DFT results

We ran r²SCAN+rVV10 on antipolar orthorhombic (Pbca) HfO2 with V on 12.5% of the cation sites and compensating vacancies on 3.12% of the cation sites (stress-free, one quasi-random Hf27V4O64 cell) and found that its average QTAIM atomic charge of V is 2.33 e, its average QTAIM atomic charge of Hf is 2.73 e and its average QTAIM atomic charge of O is -1.29 e.